At the PBEsol level, NbPtAu (space group Pmmn) shows a density of 16.59 g/cm³ and a states at Fermi level of 0.45 per eV per atom.

According to r²SCAN, ZrPtSi (space group Pnma) has a density of 10.64 g/cm³, an energy above competing phases of -119 meV/atom, a cohesive energy of 6.58 eV/atom and a states at Fermi level of 0.09 per eV per atom.

According to r2SCAN+rVV10, Pb3InSe3Cl (space group R3m) has a density of 7.05 g/cm³, an energy above competing phases of 50 meV/atom and a cohesive energy of 3.40 eV/atom.

At the r²SCAN level, SrLaPt2Sb2 (space group P-3m1) shows a density of 8.99 g/cm³, an energy above competing phases of -9 meV/atom, a cohesive energy of 4.92 eV/atom and a states at Fermi level of 0.23 per eV per atom.

According to r2SCAN+D3, barium diazenide (BaN2) (space group P4_2/mnm) has a density of 4.66 g/cm³, an energy above competing phases of 78 meV/atom and a states at Fermi level of 0.49 per eV per atom.

According to r²SCAN, KBiTi2O6 (space group I4mm) has a density of 5.61 g/cm³ and a cohesive energy of 5.61 eV/atom. Experimentally, K0.5Bi0.5TiO3 (alloy, tetragonal, P4mm) has a density of 5.77 g/cm³ (ceramic, 298 K, X-ray density, powder XRD Rietveld).

At the r²SCAN level, Pt4Ag4Cd (space group I4/mmm) shows a density of 14.87 g/cm³, an energy above competing phases of 74 meV/atom, a cohesive energy of 3.99 eV/atom and a states at Fermi level of 0.38 per eV per atom.

At the r²SCAN level, KTl2 (space group Fd-3m) shows a density of 7.36 g/cm³, an energy above competing phases of 59 meV/atom, a cohesive energy of 1.79 eV/atom and a states at Fermi level of 0.60 per eV per atom.

According to r²SCAN, Heusler YAu2In has a density of 11.82 g/cm³, a cohesive energy of 4.12 eV/atom and a states at Fermi level of 0.391 per eV per atom.

At the r²SCAN level, Cs3BeI4Br (space group I4/mcm) shows a density of 4.10 g/cm³, an energy above competing phases of 29 meV/atom and a cohesive energy of 2.86 eV/atom.

According to PBEsol, CaYHg2 (space group Fm-3m) has a density of 8.85 g/cm³ and a states at Fermi level of 0.60 per eV per atom.

At the rev-vdW-DF2 level, Na2AsS2Cl (space group Pc) shows a density of 2.65 g/cm³ and an energy above competing phases of 21 meV/atom.

At the r²SCAN level, KAlAsH (space group P3m1) shows a density of 2.75 g/cm³, an energy above competing phases of -58 meV/atom and a cohesive energy of 3.01 eV/atom.

At the r²SCAN level, NaNbTe2 (space group P63/mmc) shows a density of 6.05 g/cm³, an energy above competing phases of 6 meV/atom and a cohesive energy of 3.78 eV/atom.

At the r²SCAN level, LiB6C (space group Amm2) shows a density of 2.34 g/cm³, an energy above competing phases of -35 meV/atom and a cohesive energy of 6.07 eV/atom.

According to r²SCAN, mercury(I) tungstate (Hg2WO4) (space group C2/c) has a density of 7.35 g/cm³, an energy above competing phases of 92 meV/atom and a cohesive energy of 4.30 eV/atom.

According to r2SCAN+rVV10, Ba8(BrO3)(O2)2Br11 (space group Cm) has a density of 4.67 g/cm³ and a cohesive energy of 4.22 eV/atom.

At the r2SCAN+rVV10 level, Ge2ClF3 (space group P-3m1) shows a density of 3.78 g/cm³ and a cohesive energy of 3.86 eV/atom.

According to PBE, V2Be (space group I4/mmm) has a density of 5.20 g/cm³, an energy above competing phases of 135 meV/atom, a cohesive energy of 4.81 eV/atom and a states at Fermi level of 0.93 per eV per atom.

At the r²SCAN level, LuTiN2 (space group R-3m) shows a density of 9.34 g/cm³, an energy above competing phases of 78 meV/atom, a cohesive energy of 6.58 eV/atom and a states at Fermi level of 0.34 per eV per atom.

At the r²SCAN level, BaSn3 (space group Pm-3m) shows a density of 6.68 g/cm³, a cohesive energy of 3.31 eV/atom and a states at Fermi level of 0.251 per eV per atom.

According to r²SCAN, trirubidium arsenide (Rb3As) (space group P6_3/mmc) has a density of 3.20 g/cm³, an energy above competing phases of -74 meV/atom and a cohesive energy of 1.68 eV/atom.

At the r2SCAN+rVV10 level, LiAgMgTe2 (space group Pmc2_1) shows a density of 4.89 g/cm³ and a cohesive energy of 3.04 eV/atom.

According to r²SCAN, Zr2Be2SiB (space group Cmmm) (non-spin-polarized) has a density of 5.02 g/cm³, a cohesive energy of 5.64 eV/atom and a states at Fermi level of 0.285 per eV per atom.

At the r2SCAN+rVV10 level, TlPt2S3 (space group R-3m) shows a density of 8.76 g/cm³ and a cohesive energy of 4.49 eV/atom.

At the r2SCAN+rVV10 level, CaOs2Al2B (space group P4/mmm) shows a density of 8.29 g/cm³, an energy above competing phases of 39 meV/atom, a cohesive energy of 5.94 eV/atom and a states at Fermi level of 0.41 per eV per atom.

At the r2SCAN+D4 level, BiAsTe2S (space group P3m1) shows a density of 6.50 g/cm³.

According to r²SCAN, barium orthotellurate (Ba3TeO6) (space group P2_1/c) has a density of 6.38 g/cm³, an energy above competing phases of -135 meV/atom and a cohesive energy of 5.04 eV/atom.

At the PBEsol level, L10 ZrHg (space group P4/mmm) shows a density of 11.84 g/cm³ and a states at Fermi level of 0.98 per eV per atom.

According to r2SCAN+rVV10, Cs2Br3Cl3 (space group Pmc21) has a density of 3.67 g/cm³, an energy above competing phases of 5 meV/atom and a cohesive energy of 2.52 eV/atom.

According to r2SCAN+rVV10, K4AgPbBi2 (space group Pm) has a density of 5.04 g/cm³, a cohesive energy of 2.28 eV/atom and a states at Fermi level of 0.114 per eV per atom.

At the r2SCAN+rVV10 level, NaLiSbBr4 (space group I-4m2) shows a density of 4.02 g/cm³, an energy above competing phases of 143 meV/atom, a cohesive energy of 2.76 eV/atom and a states at Fermi level of 0.14 per eV per atom.